Within a mean-field microkinetic model on optB88-vdW//rev-vdW-DF2 (worse than guessing on published processes), thermal ALD of TiSi2 on Si-terminated C54-TiSi2(111) from TiI4, then SiCl4, then H2 (doses: 10 Pa for 2 s then 100 Pa for 10 s then 100 Pa for 10 s, with 5 s purges) (remark: this model missed its lab check; saturation is unsure, as dense layers rebuild the surface; no growth of TiSi2, with solid TiCl3 favoured; that may be false, as this functional puts deposition too far uphill; not yet steady) is found to have a net growth per cycle (GPC) of Si at 100 °C of -0.027 atoms/nm² and a net growth per cycle (GPC) of Ti at 100 °C of -0.014 atoms/nm².
Within a mean-field microkinetic model on RPBE//rev-vdW-DF2 (worse than guessing on published processes), WF6/Si3H8 thermal ALD of WSi2 (WF6 dosed first) on Si-terminated t-WSi2(112) (t = tetragonal) (doses: 10 Pa for 2 s then 100 Pa for 10 s, with 5 s purges) (remark: this model missed its lab check; some by-products' volatility is assumed; saturation is unsure, as dense layers rebuild the surface; no growth of WSi2; that may be false, as this functional puts deposition too far uphill; not yet steady) is found to have a net growth per cycle (GPC) of Si at 100 °C of 0.00 atoms/nm², a net growth per cycle (GPC) of W at 100 °C of 0.00 atoms/nm², a net growth per cycle (GPC) of Si at 200 °C of -0.010 atoms/nm², a net growth per cycle (GPC) of W at 200 °C of 0.00 atoms/nm², a net growth per cycle (GPC) of Si at 300 °C of -0.13 atoms/nm² and a net growth per cycle (GPC) of W at 300 °C of 0.044 atoms/nm².
the three-pulse thermal ALD process for TaSi2 with TaI5 first, SiCl4 second and H2 third on Si-terminated TaSi2(10-12) (doses: 10 Pa for 2 s then 100 Pa for 10 s then 100 Pa for 10 s, with 5 s purges) was studied in a mean-field microkinetic model on optB88-vdW//rev-vdW-DF2 (worse than guessing on published processes) (remark: this model missed its lab check; growth from the precursor alone may be false; etching; that may be false, as this functional puts deposition too far uphill; the amount may depend on the film's assumed reach), where its net growth per cycle (GPC) of Si at 400 °C equals -10 atoms/nm² and its net growth per cycle (GPC) of Ta at 400 °C equals -5.0 atoms/nm².